Computed values

β-Si3N4(0001) with mixed NH2 (6.0 per nm²) and NH (6.0 per nm²) termination, reaction N-BCl2* + NH3 → N-BCl(NH2)* + HCl (co-reactant's ligand exchange; following N-H* + BCl3 → N-BCl2* + HCl; the grafted B is bonded to one NH of the surface), 1.50 nm² simulation cell
functional: ωB97M-V//r²SCAN+rVV10 with a CCSD(T) cluster correction
remark: r2SCAN+rVV10 missed its lab check on barriers
transition-state energy relative to the adsorbed state: 0.45 eV
ETS relative to separated reactants: -0.43 eV
reverse barrier from the adsorbed products: 0.65 eV
overall reaction barrier, maximum energy rise from any state to a subsequent state, including product desorption: 0.99 eV

hydroxylated α-cristobalite SiO2(101) with 4.9 single silanols per nm², reaction O-AlMe(OiPr)* + H → O-AlMe(OCMe2)* + H2 (hydrogen abstraction by a radical; following O-H* + AlMe2(OiPr) → O-AlMe(OiPr)* + CH4; the grafted Al is bonded to one O and one OH of the surface), 1.63 nm² simulation cell
functional: r²SCAN+rVV10
remark: not checked against measurements
transition-state energy relative to the adsorbed state: 0.00 eV
ETS relative to separated reactants: -0.08 eV
reverse barrier from the adsorbed products: 0.54 eV
overall reaction barrier, maximum energy rise from any state to a subsequent state, including product desorption: 0.07 eV